Simulation summary

YF3 (P-3c1), (0001) surface, 3.5 Å film / SevenNet-l3i5 (machine-learned potential) / surface energy per unit area 0.44 J/m²
YScPd (Pnma), (001) surface, 12.5 Å film / MS1 (remark: doubtful: it includes the strain energy of another functional's geometry) / surface energy per unit area 1.22 J/m²
(100) Bi2In3Ba2 surface (C2/m), 17.3 Å film / r²SCAN (remark: doubtful: it includes the strain energy of another functional's geometry) / surface energy per unit area 0.36 J/m²
(11-20) Al2C surface (P-3m1), 6.2 Å film / PET-OMat-S (machine-learned potential) / surface energy per unit area 1.85 J/m²